Computed values

When HgPtF6 (R-3) is calculated with PBEsol, the mass density is 7.460 g/cm^3, the ⟨d_NN⟩ is 1.985 Å, the cell parameter a is 5.148 Å and the mean distance d_avg of the 6 nearest atoms from the Pt site is 1.938 Å. As measured, it has a density of 7.55 g/cm³ (LiSbF6 type, powder) and a = 5.13, c = 14.81 Å (LiSbF6 type, powder).
We ran PBEsol+SOC on Sc5MnPd4 (No. 123) (alternating spin-up and spin-down (110) planes) (remark: doubtful) and found that its maximum atom-resolved spin moment is 0.769 μ_B and its energy difference ΔE with respect to the ferromagnetically initialised state is 79.40 meV per Mn atom.